{"formula": "3C-SiC", "sg": "F-43m, no. 216", "case": "O_C defect, defect charge +1, spin moment 1 μB, 1×10²⁰ defects per cm³, phonon-electron scattering not included", "xc": "HSE06 (partly with r²SCAN force constants) + T-matrix and Boltzmann transport", "remark": "the same calculation in r2SCAN missed its lab check on dopants that give free carriers; leaves out scattering by the defect's spin or reorientation", "mean rate of pure mass-difference scattering of phonons by defects at 2 THz [ns⁻¹]": 0.0013, "mean rate of pure mass-difference scattering of phonons by defects at 3 THz [ns⁻¹]": 0.0070, "mean rate of pure mass-difference scattering of phonons by defects at 4 THz [ns⁻¹]": 0.024, "mean rate of pure mass-difference scattering of phonons by defects at 6 THz [ns⁻¹]": 0.15, "mean rate of pure mass-difference scattering of phonons by defects at 8 THz [ns⁻¹]": 0.69, "mean rate of pure mass-difference scattering of phonons by defects at 12 THz [ns⁻¹]": 0.90}
{"formula": "GaN", "case": "N_Ga defect, charge +3, spin 1/2, about Cs symmetry, nucleus: Ga with 4 N at 1.94 to 1.96 Å, 4.73 Å from the atom with the most spin, mean of 2 alike", "xc": "HSE", "Voronoi spin population of the atom [electrons]": 0.003, "site-projected net spin of p character (PAW sphere) [electrons]": 0.003, "integrated d spin density inside the atomic PAW sphere [electrons]": 0.001}